## amorphous SiO2 with 4.1 F per nm², etch step (*O)2SiF2 + Cl(g) → (*O)SiClF2 + *O• (Cl• breaking the Si-O back bond, from the Si side), at a site where one Si atom starts bonded to F at 1.56, F at 1.58, O at 1.60, O at 1.61 Å, 1.45 nm² cell
transition-state theory on HSE06-D3(BJ)//r2SCAN+rVV10 with a ωB97M-V cluster correction results
remark: r2SCAN+rVV10 missed its lab check on barriers; a lower path may exist; one patch of a glass that a learned potential made; one site of one small amorphous model; semilocal DFT tends to lower or remove radicals' barriers; the surface is metastable, as it has a lower form
log10(k/s⁻¹) from the adsorbed state at 25 °C: -19.9
log10(k/s⁻¹) from the adsorbed state at 250 °C: -6.1